DFT results

[GGA-PBEsol] cubic Pd3Gd(111) surface (space group Pm-3m, no. 221), 9.4 Å thick film: avg. NN distance r_NN = 2.819 Å, slab thickness between the outermost nuclei = 7.191 Å, minimum nearest-neighbour distance = 2.805 Å
[r²SCAN] monoclinic sodium nickel oxide(100) surface, 7.5 Å thick film (remark: doubtful: the cell's symmetry or starting geometry may have kept it from a lower structure): avg. NN distance r_NN = 1.941 Å, slab thickness between the outermost nuclei = 7.274 Å, minimum nearest-neighbour distance = 1.820 Å
[GGA-PBEsol] rhombohedral TiTaSi2(11-20) surface (space group R-3m, no. 166), 3.6 Å thick film: avg. NN distance r_NN = 2.431 Å, slab thickness between the outermost nuclei = 2.376 Å, minimum nearest-neighbour distance = 2.427 Å
[GGA-PBE] AuCsBr3 perovskite(100) surface (space group I4/mmm, no. 139), 4.0 Å thick film: avg. NN distance r_NN = 2.718 Å, slab thickness between the outermost nuclei = 3.491 Å, minimum nearest-neighbour distance = 2.409 Å
[GGA-PBE] monoclinic InAg(100) surface (space group C2/m, no. 12), 9.8 Å thick film: avg. NN distance r_NN = 2.964 Å, slab thickness between the outermost nuclei = 7.892 Å, minimum nearest-neighbour distance = 2.922 Å
[GGA-PBEsol] CrSi2-type tantalum digermanide(0001) surface, 17.9 Å thick film: avg. NN distance r_NN = 2.618 Å, slab thickness between the outermost nuclei = 16.14 Å, minimum nearest-neighbour distance = 2.544 Å
[GGA-PBEsol] Cu3Au-type Pb3Na(111) surface, 16.8 Å thick film: avg. NN distance r_NN = 3.321 Å, slab thickness between the outermost nuclei = 14.41 Å, minimum nearest-neighbour distance = 3.267 Å
[GGA-PBEsol] ThPd2Si2, (100) film, about 10 Å thick, with Mn for the outermost Pd: avg. NN distance r_NN = 2.538 Å, vertical distance between the top and bottom atoms = 8.390 Å, nearest-neighbour separation between a substitutional atom and the host film = 2.352 Å